Calculated properties

Ba2Cd(HPO4)2(H2PO4)2 (P21/c), (011) surface, ending in BaHO2 over HO
functional: DFT-r2SCAN
outward shift δz of outer O atoms with respect to mid-slab: -0.02 Å
outward shift δz of outer H atoms with respect to mid-slab: -0.98 Å
outward shift δz of outer Ba atoms with respect to mid-slab: -0.29 Å

LaC6N9 (Cmcm, orthorhombic), (021) face, N termination above 2 C, 2 N, N and 2 C
functional: DFT-r2SCAN
outward shift δz of outer N atoms with respect to mid-slab: -0.24 Å

KLuS2 (R-3m, rhombohedral), (10-14) face, S termination above KLu
functional: DFT-r2SCAN
outward shift δz of outer S atoms with respect to mid-slab: 0.01 Å

Ba6Hf5S16 (I4/mmm, tetragonal), (100) face, Ba6Hf5S16 termination above Ba6Hf5S16
functional: r²SCAN+rVV10
outward shift δz of outer Hf atoms with respect to mid-slab: -0.12 Å
outward shift δz of outer Ba atoms with respect to mid-slab: -0.44 Å